## tetragonal Zr₃GeO₈ in I4̄2m, Pd_Zr (4-fold site), 1 out of 12
HSE06 results
lattice constant a: 4.988 Å
lattice constant c: 10.51 Å
mean distance from the doped site to its 4 nearest neighbours: 1.995 Å
change in volume per atom: -0.032 %

## orthorhombic Sc₃CoAg₂ in Cmmm
r2SCAN results
lattice constant a: 4.631 Å
lattice constant b: 13.82 Å
lattice constant c: 6.836 Å

## A15 V₃Al, Nb_Al, 1 out of 8
r2SCAN results
lattice constant a: 4.793 Å
mean distance from the doped site to its 12 nearest neighbours: 2.717 Å
change in volume per atom: 0.684 %

## orthorhombic ordered Sn₀.₃₇₅Ge₀.₆₂₅ in Pmm2, Al_Sn (site 1 of 3), 1 out of 12
r2SCAN results
lattice constant a: 4.181 Å
lattice constant b: 8.491 Å
lattice constant c: 6.055 Å
mean distance from the doped site to its 4 nearest neighbours: 2.492 Å
change in volume per atom: -1.477 %